Simulation summary

We ran PET-OMat-S (machine-learned potential) on HfPdCu (I4mm, no. 107) and found that its shear modulus (Hill average) is 57.15 GPa, its Young's modulus (Hill average) is 151.9 GPa, its elastic constant C11 is 185.9 GPa, its elastic constant C12 is 138.0 GPa, its elastic constant C13 is 103.2 GPa and its elastic constant C33 is 276.5 GPa.
We ran PET-OMat-S (machine-learned potential) on ScTiMn2 (P4/mmm, no. 123) and found that its shear modulus (Hill average) is 48.68 GPa, its Young's modulus (Hill average) is 126.2 GPa, its elastic constant C11 is 164.2 GPa, its elastic constant C12 is 60.82 GPa, its elastic constant C13 is 77.87 GPa and its elastic constant C33 is 167.9 GPa.
We ran PET-MAD-S 1.6 (machine-learned potential) on KAlS2 (C2, no. 5) and found that its shear modulus (Hill average) is 7.92 GPa, its Young's modulus (Hill average) is 20.71 GPa, its Poisson's ratio (Hill average) is 0.307, its longitudinal speed of sound in a polycrystal is 3.993 km/s, its transverse speed of sound in a polycrystal is 2.108 km/s and its elastic Debye temperature is 225.0 K.
We ran MACE-MPA-0 (machine-learned potential) on InAl3P3As (P3m1, no. 156) and found that its shear modulus (Hill average) is 36.89 GPa, its Young's modulus (Hill average) is 96.19 GPa, its elastic constant C11 is 135.3 GPa, its elastic constant C12 is 64.57 GPa, its elastic constant C13 is 44.54 GPa and its elastic constant C33 is 156.7 GPa.
We ran PET-OMat-S (machine-learned potential) on Mg3CdSnO6 (R3m, no. 160) and found that its shear modulus (Hill average) is 26.78 GPa, its Young's modulus (Hill average) is 73.89 GPa, its elastic constant C11 is 147.0 GPa, its elastic constant C12 is 101.0 GPa, its elastic constant C13 is 59.35 GPa and its elastic constant C33 is 187.7 GPa.
We ran PET-OMat-S (machine-learned potential) on SrPdBr6 (R-3, no. 148) and found that its shear modulus (Hill average) is 6.04 GPa, its Young's modulus (Hill average) is 16.31 GPa, its elastic constant C11 is 24.86 GPa, its elastic constant C12 is 10.79 GPa, its elastic constant C13 is 15.22 GPa and its elastic constant C33 is 35.72 GPa.
When Al7PBi2Sb4 (R3m, no. 160) is calculated with PET-OMAD-S (machine-learned potential), the shear modulus (Hill average) is 25.94 GPa, the Young's modulus (Hill average) is 66.37 GPa, the elastic constant C11 is 88.04 GPa, the elastic constant C12 is 32.21 GPa, the elastic constant C13 is 28.36 GPa and the elastic constant C33 is 97.51 GPa.
When Fe5CoRh2 (P4_2/mmc, no. 131) is calculated with MACE-MPA-0 (machine-learned potential), the shear modulus (Hill average) is 85.75 GPa, the Young's modulus (Hill average) is 225.4 GPa, the highest zone-centre vibration of the computed cell is 274.4 cm⁻¹, the energy relative to the I4/mmm order is -11.24 meV/atom, the Poisson's ratio (Hill average) is 0.314 and the longitudinal speed of sound in a polycrystal is 5.978 km/s.